Computed values

r²SCAN gives Ra<sub>3</sub>Fe<sub>4</sub>O<sub>8</sub>Cl<sub>2</sub> in C2/m a formation energy of -2.17 eV per atom. r²SCAN gives NaCd<sub>4</sub>P<sub>3</sub> in R-3m a formation energy of -0.27 eV per atom. r2SCAN+rVV10 gives CsVWCl7 in P42/mmc a formation energy of -1.56 eV per atom. r²SCAN gives TlFe<sub>2</sub>Te<sub>2</sub> in Cmmm a formation energy of -0.15 eV per atom. r2SCAN+rVV10 predicts that Li<sub>2</sub>PtI<sub>6</sub> in P-31m has a formation energy of -0.71 eV per atom. PBE gives Na<sub>3</sub>TeF in Pm-3m a formation energy of -1.64 eV per atom. r²SCAN predicts that vysotskite (palladium monosulfide) in P4<sub>2</sub>/m has a formation energy of -0.47 eV per atom. In the lab, it shows a formation enthalpy of -75 kJ/mol. r2SCAN+rVV10 gives Zn(NO3)2·2H2O in P21/c a formation energy of -0.83 eV per atom. Experimentally, it has a formation enthalpy of -264.94 kcal/mol for Zn(NO3)2(H2O)2, or -0.76593 eV/atom (298 K). r²SCAN predicts that Hf<sub>2</sub>NiBe in Amm2 has a formation energy of -0.28 eV per atom. r2SCAN+U gives Cs2CrF4 in P4/mmm a formation energy of -2.88 eV per atom. r2SCAN+rVV10 predicts that CaNiSb in P4/nmm has a formation energy of -0.70 eV per atom. r²SCAN gives MgMnN2 in Pnma a formation energy of -0.64 eV per atom.